monoclinic MgWO$_{4}$, Se-for-O substitution (next to 1 W), 1 out of 16
functional: LDA
substitution energy: 6.0 eV